Calculated properties

Calculations on the gas-phase fragmentation of precursor ion SiCl3(NH2)⁺ to product ion SiCl3⁺ and neutral NH2 with ωB97M-V//ωB97X-D3(BJ) (remark: not checked against measurements) yield a dissociation energy at 0 K of 2.46 eV.
With ωB97M-V//ωB97X-D3(BJ), we obtain for the gas-phase dissociation Mo(EtCp)(NO)⁺ → Mo(EtCp) + NO⁺ (remark: not checked against measurements; spin-contaminated) a dissociation energy at 0 K of 6.41 eV.